{"compound": "GdY2Mg3ZnTl2", "space_group": "Amm2, No. 38", "method": "r2SCAN", "average Gd Bader charge [e]": 1.36, "average Y Bader charge [e]": 1.54, "average Mg Bader charge [e]": 1.30, "average Zn Bader charge [e]": -3.07, "average Tl Bader charge [e]": -2.64}
{"compound": "Sc8IrAg2", "space_group": "C2/m, No. 12", "method": "r2SCAN", "average Sc Bader charge [e]": 1.26, "average Ir Bader charge [e]": -4.04, "average Ag Bader charge [e]": -3.03}
{"compound": "La8As3NTe4", "space_group": "R-3m, No. 166", "method": "r2SCAN+rVV10", "average La Bader charge [e]": 1.57, "average As Bader charge [e]": -1.80, "average N Bader charge [e]": -1.89, "average Te Bader charge [e]": -1.33}
{"compound": "Y2Au3Si2", "space_group": "C2/m, No. 12", "method": "r2SCAN", "average Y Bader charge [e]": 1.72, "average Au Bader charge [e]": -0.99, "average Si Bader charge [e]": -0.24}